Calculated properties

non-crystalline Ga-Zn oxide of metal composition Ga:Zn = 1:1, Ga atom (with a share of the trapped electrons; neighbours O at 1.87, 1.89 and 1.96 Å; nearest metal Zn at 2.37 Å; 2.72 Å from the defect) at an O vacancy holding one H (charge -1; as H on metal; the missing O was bonded to 1 Ga and 2 Zn; nearest metals Zn at 1.5 Å, Zn at 2.1 Å, Ga at 2.7 Å, Ga at 2.9 Å and Ga at 3.4 Å); HSE06 on r²SCAN geometries (remark: such values missed their lab check; a learned potential made the glass; metals trap two of the electrons; the sign means little, as η is near 1); gallium-71 quadrupolar coupling C_Q: -25.1 MHz; quadrupolar asymmetry parameter ηQ: 0.98
non-crystalline In-Ga oxide of metal composition In:Ga = 1:5, Ga atom (neighbours O at 1.79, 1.79, 1.87 and 1.94 Å; nearest metal Ga at 2.69 Å; 2.29 Å from the defect) at interstitial H (charge +1; as a hydroxyl; nearest metals Ga at 2.3 Å, Ga at 2.5 Å, In at 2.5 Å, Ga at 2.6 Å and Ga at 3.0 Å); LAK on r²SCAN geometries (remark: such values missed their lab check; a learned potential made the glass); gallium-71 quadrupolar coupling C_Q: 31.0 MHz; quadrupolar asymmetry parameter ηQ: 0.56